Formula & Space group & System & Method & Remark & Result \\
\hline
Hf-Ag compound Hf2Ag & I4/mmm & - & DFT (r2SCAN) & - & V/N 20.5 Å^3/atom \\
Sc-Au-Ag compound ScAuAg & I4mm & ε_[110] = +1%, uniaxial & OFR2 & - & V/N 18.1 Å^3/atom \\
BaCaIn2AsP & C2/m & - & MACE-MPA-0 (machine-learned potential) & - & E_form -0.63 eV per atom \\
Zr-Fe-Zn compound Zr2FeZn & P4/mmm & - & DFT (PBEsol) & without LO-TO splitting & top zone-centre optical mode 225 1/cm \\
ZnHfO3 & R3c & +0.75% uniaxial strain along [1-100] & HISS & - & calculated minimum direct band gap 6.333 eV \\
rutile IrO2 & - & ε_[110] = +1%, uniaxial & SevenNet-0 (machine-learned potential) & - & E_strained − E_unstrained 0.959 meV/atom; uniaxial tensile stress (negative in compression) 2.825 GPa \\
MgB2C2 & Pnnm & - & hybrid DFT (HSE06) & - & calculated band-gap energy 2.22 eV \\
ZrHf2SSe5 & P3m1 & -1% uniaxial strain along [11-20] & r²SCAN+rVV10 & - & cell length a 3.742 Å; unit-cell parameter c 18.47 Å; calculated density 6.528 g/cm3; average nearest-neighbor distance 2.642 Å; shortest Se–neighbor distance in the first coordination shell 2.661 Å; d_max from Se to its first coordination shell 2.702 Å \\
beryllium zinc selenide BeZnSe2 & I-42d & - & DFT (PBEsol) & - & V/N 19.4 Å^3/atom \\
InGa3NAs3 & Amm2 & - & DFT (r2SCAN) & - & electronic DOS in a window of about ±0.2 eV centered on the Fermi energy 0.177 states/eV per atom \\
In4NPAs2 & R3m & ε_[1-100] = +2%, uniaxial & HISS & - & V/N 23.9 Å^3/atom \\
ZnMgSSe & Pmm2 & P = 2 GPa & DFT (PBEsol) & without LO-TO splitting & top zone-centre optical mode 362 1/cm \\